Calculated properties

formula  space group  functional  result
Mg3Zr4  P63/m  DFT (r2SCAN)  calculated band gap 0.00 eV
Al2SeS2  I4_1md, no. 109  r2SCAN+rVV10  Pugh's ratio B/G 1.45; longitudinal sound velocity vL 4.88 km/s; transverse elastic wave velocity vt 2.92 km/s; average sound velocity 3.23 km/s; Debye temperature (ΘD) 333 K; κ_min 0.72 W/m·K